DFT results

am-InGaZnO4, Zn atom (bonded to 5 O; 3.25 Å from the defect) at interstitial H (charge -1; as H on metal; nearest metals Ga at 1.6 Å, In at 2.1 Å, In at 2.7 Å, Zn at 3.3 Å and In at 3.4 Å) by r2SCAN meta-GGA (remark: such values missed their lab check; a learned potential made the glass; usually not the lowest form at this charge) → ⁶⁷Zn NQCC (C_Q) 13.0 MHz, quadrupole asymmetry parameter η 0.88